{"compound": "WSeTe", "system": "sheet, two layers, parallel, Te over Se", "method": "DFT (PBEsol)", "calculated direct band gap [eV]": 0.969}